{"formula": "Hg2Zn2S3Se", "sg": "Pmm2", "case": "+0.8% uniaxial deformation along [100]", "xc": "DFT (PBE)", "longest Se–neighbour distance in the first coordination sphere [Å]": 2.674, "average lateral strain [%]": -0.250}
{"formula": "SnGeSe2", "sg": "Cmc21", "case": "+1.6% biaxial strain in the (100) plane", "xc": "rev-vdW-DF2", "longest Se–neighbour distance in the first coordination sphere [Å]": 3.445}
{"formula": "VSe", "sg": "Cmcm", "case": "+2% biaxial strain in the (001) plane", "xc": "DFT (PBEsol)", "longest Se–neighbour distance in the first coordination sphere [Å]": 2.584, "lattice strain perpendicular to the (001) planes [%]": -2.247}
{"formula": "TaNSe", "sg": "P21/c", "case": "+0.8% uniaxial deformation along [010]", "xc": "DFT (r2SCAN)", "longest Se–neighbour distance in the first coordination sphere [Å]": 3.474}
{"formula": "In2SeS", "sg": "Pm", "case": "-1% uniaxial deformation along [100]", "xc": "PBE+D3(BJ)", "longest Se–neighbour distance in the first coordination sphere [Å]": 2.649, "average lateral strain [%]": 0.282}
{"formula": "Mo4S7Se", "sg": "Pm", "case": "(001) plane strained biaxially by -4.5%", "xc": "PBE+D3(BJ)", "longest Se–neighbour distance in the first coordination sphere [Å]": 2.501, "lattice strain perpendicular to the (001) planes [%]": 1.718}
{"formula": "Pb4SSe2Te", "sg": "Cm", "case": "(100) plane strained biaxially by -1.5%", "xc": "DFT (PBEsol)", "longest Se–neighbour distance in the first coordination sphere [Å]": 3.085, "lattice strain perpendicular to the (100) planes [%]": 1.663}
{"formula": "Mg2Cd2SeTe3", "sg": "Cm", "case": "-1.6% uniaxial strain along [001]", "xc": "DFT (r2SCAN)", "longest Se–neighbour distance in the first coordination sphere [Å]": 2.695, "average lateral strain [%]": 0.529}
{"formula": "ZrHf3Se8", "sg": "C2/m", "case": "(100) plane strained biaxially by -0.8%", "xc": "PBE+D3(BJ)", "longest Se–neighbour distance in the first coordination sphere [Å]": 2.678, "lattice strain perpendicular to the (100) planes [%]": 0.304}
{"formula": "Sn4Cd2S3Se3", "sg": "P2/m", "case": "(100) plane strained biaxially by +3%", "xc": "DFT (PBEsol)", "longest Se–neighbour distance in the first coordination sphere [Å]": 3.003, "lattice strain perpendicular to the (100) planes [%]": -3.038}
{"formula": "OsSbSe", "sg": "P21/c", "case": "+1.6% biaxial strain in the (001) plane", "xc": "DFT (PBEsol)", "longest Se–neighbour distance in the first coordination sphere [Å]": 2.772, "lattice strain perpendicular to the (001) planes [%]": -0.831}
{"formula": "Sn8Pb2Se5Te5", "sg": "Cm", "case": "(001) plane strained biaxially by -2.4%", "xc": "DFT (r2SCAN)", "longest Se–neighbour distance in the first coordination sphere [Å]": 3.329, "lattice strain perpendicular to the (001) planes [%]": 2.558}
{"formula": "SnGe3SSe3", "sg": "Pmm2", "case": "at 4 GPa", "xc": "DFT (PBEsol)", "longest Se–neighbour distance in the first coordination sphere [Å]": 2.945, "volume strain ε_V [%]": -6.457}
{"formula": "MnMgSe2", "sg": "Cm", "case": "(001) plane strained biaxially by +1%", "xc": "DFT (PBE)", "longest Se–neighbour distance in the first coordination sphere [Å]": 2.615, "lattice strain perpendicular to the (001) planes [%]": -1.206}
{"formula": "Sn2Pb4S4TeSe", "sg": "Amm2", "case": "(001) plane strained biaxially by -0.5%", "xc": "DFT (PBE)", "longest Se–neighbour distance in the first coordination sphere [Å]": 3.103, "lattice strain perpendicular to the (001) planes [%]": 0.648}
{"formula": "Na3AlCSe", "sg": "Ima2", "xc": "DFT (PBEsol)", "longest Se–neighbour distance in the first coordination sphere [Å]": 3.233}
{"formula": "HgCd6PbSe8", "sg": "Pm", "case": "(001) plane strained biaxially by +1%", "xc": "DFT (PBEsol)", "longest Se–neighbour distance in the first coordination sphere [Å]": 2.896, "lattice strain perpendicular to the (001) planes [%]": -1.035}
{"formula": "Ga4TeSe2S", "sg": "Cm", "case": "(001) plane strained biaxially by -2.4%", "xc": "rev-vdW-DF2", "longest Se–neighbour distance in the first coordination sphere [Å]": 2.462, "lattice strain perpendicular to the (001) planes [%]": 1.871}
{"formula": "In6Se7", "sg": "P21/m", "case": "+2% uniaxial deformation along [100]", "xc": "DFT (r2SCAN)", "longest Se–neighbour distance in the first coordination sphere [Å]": 3.155, "average lateral strain [%]": -0.605}